Crystal  Symmetry  Method  Dominant Raman mode frequency [cm-1]  Integrated intensity of the strongest Raman line as a percentage of the total  Raman efficiency (strongest line) [×10⁻⁹ per cm per sr]  Raman scattering efficiency dS/dΩ summed over all modes [×10⁻⁹ per cm per sr]  Directionally averaged high-frequency permittivity
KH2PO3S  Cm  DFT (r2SCAN)  640  23  56  240  2.62